Simulation summary

Task: estimate the r²SCAN+U shifted to the HSE06 gap result for dittmarite-type KNiPO4·H2O.
Answer: optical absorption edge at 1 μm⁻¹ (direct transitions only) 5.56 eV, calculated absorption onset relative to the band gap 0.03 eV, optical absorption edge at 10 μm⁻¹ (direct transitions only) 5.92 eV, linear absorption coefficient (direct transitions, 589 nm) 0.00 per μm and ideal solar cell efficiency η (thickness L = 0.5 μm, direct absorption) 0.0 %

Q: What does r2SCAN meta-GGA give for AlBa2SbO6 (Fm-3m, No. 225)?
A: The shear modulus of elasticity is 103 GPa, the Young's modulus is 256 GPa, the Poisson ratio is 0.24, the ρ is 6.81 g/cc, the inverse volume compressibility is 166 GPa and the universal anisotropy index A^U is 0.92.

Task: estimate the r2SCAN meta-GGA result for Ca2Ni2Sn (C2/c).
Answer: atomic volume 20.7 Å³/atom

Q: What does r2SCAN meta-GGA give for Fe2PrGe2 (I4/mmm, No. 139) (remark: 4f levels left out)?
A: The calculated energy gap is 0.00 eV.

Task: estimate the HSE06 hybrid DFT result for CuV2(P2O7)2 (P21/c).
Answer: highest V on-site moment magnitude within atom-centered spheres 1.53 μ_B and highest Cu on-site moment magnitude within atom-centered spheres 0.76 μ_B

Task: estimate the r2SCAN meta-GGA result for Ti2Ta2C3 (C2/m).
Answer: shear modulus of elasticity 148 GPa, Young's modulus 367 GPa, Poisson ratio 0.24, ρ 9.73 g/cc, inverse volume compressibility 232 GPa and universal anisotropy index A^U 0.30

Task: estimate the r2SCAN meta-GGA result for MgZrZn6 (Amm2).
Answer: bulk modulus B0 90 GPa

Q: What does r2SCAN meta-GGA give for La3Ru2Ge7 (Cmmm)?
A: The σ_abs/V for a small spherical nanoparticle in water at λ = 400–700 nm is 15 μm²/μm³ and the σ_abs/V for a small spherical nanoparticle in water at λ = 700–1350 nm is 5.9 μm²/μm³.

Q: What does r²SCAN+rVV10 give for CuK2P (Cmcm, No. 63)?
A: The E_hull is 0.0 meV per atom, the E_coh per atom is 2.81 eV atom⁻¹ and the ρ is 2.82 g/cc.

Q: What does r2SCAN meta-GGA give for PtAsS (Pca2_1, No. 29)?
A: The CIELAB lightness L* is 69, the CIE 1976 a* coordinate is -5, the yellowness (b*) is -5 and the C* (CIELAB color) is 7.

Task: estimate the r²SCAN+rVV10 shifted to the HSE06 gap result for RhNaRb2Cl6 (P-3m1, No. 164).
Answer: long-wavelength limit of the optical refractive index n∞ 1.77, high-frequency dielectric constant 3.14, RI at 589 nm 1.81, Δn(λ → ∞) 0.009, double refraction for 589 nm light 0.012 and Abbe number 24

Task: estimate the r2SCAN meta-GGA result for Y2Pt3InAl4 (P-4m2).
Answer: Re(ε) at 633 nm -8.6 and imaginary relative permittivity (2nk) at 633 nm 13